First-principles data

Formula, Space group, Case, Method, Remark, Minimum Au–F interatomic distance in charge state -1 [Å], Au dopant offset from the lattice site at q = -1 [Å], Minimum Au–F interatomic distance in charge state -2 [Å], Au dopant offset from the lattice site at q = -2 [Å], Minimum Au–F interatomic distance in charge state -3 [Å], Au dopant offset from the lattice site at q = -3 [Å]
α-aluminum trifluoride, "R-3c, #167", gold on the aluminum site, DD-RSH-CAM, this charge state isn't settled, 2.07, 0.01, 2.19, 0.42, 2.34, 1.25